Simulation summary

Q: What does r2SCAN give for RbYSTe (R3m, rhombohedral) (remark: without LO-TO splitting)?
A: The highest optical phonon frequency at Γ is 237 1/cm.

Q: What does HSE06 give for LuRhAu2 (P4/mmm, tetragonal) (in the unit cell of ScRhAu2) (remark: without LO-TO splitting)?
A: The highest optical phonon frequency at Γ is 185 1/cm.

Q: What does HSE06+D3 give for AlCl2I (C2/m, monoclinic) (in the unit cell of GaCl2I) (remark: without LO-TO splitting)?
A: The highest optical phonon frequency at Γ is 553 1/cm.

Q: What does SevenNet-0 (machine-learned potential) give for HfPtNi2 (P4/mmm, tetragonal) (in the unit cell of HfPtPd2) (remark: without LO-TO splitting)?
A: The highest optical phonon frequency at Γ is 145 1/cm.

Q: What does PBEsol give for PbGe4SeTe4 (I4/mmm, tetragonal) (remark: without LO-TO splitting)?
A: The highest optical phonon frequency at Γ is 139 1/cm.

Q: What does PBEsol give for CdCo2O3 (P3m1, trigonal) (remark: not the ground state; without LO-TO splitting)?
A: The highest optical phonon frequency at Γ is 504 1/cm.

Q: What does optB88-vdW+U give for ZnIn2Se4 (P-42m, tetragonal) (remark: without LO-TO splitting)?
A: The highest optical phonon frequency at Γ is 206 1/cm.

Q: What does LDA give for ScYO2 (R-3m) (remark: without LO-TO splitting)?
A: The highest optical phonon frequency at Γ is 632 1/cm.

Q: What does PBEsol give for ZrVRu2 (P4/mmm) (remark: without LO-TO splitting)?
A: The highest optical phonon frequency at Γ is 260 1/cm.

Q: What does PBEsol give for Cu2HgSiSe4 (I-42m, tetragonal) (-4.5% equibiaxial strain in (001), other strain components zero) (remark: without LO-TO splitting)?
A: The highest optical phonon frequency at Γ is 456 1/cm.

Task: estimate the PBEsol result for AgZnInS3 (Cm, monoclinic) (remark: without LO-TO splitting).
Answer: highest optical phonon frequency at Γ 344 1/cm

Task: estimate the HSE06 result for NbAuAl2 (P4/mmm, tetragonal) (remark: without LO-TO splitting).
Answer: highest optical phonon frequency at Γ 297 1/cm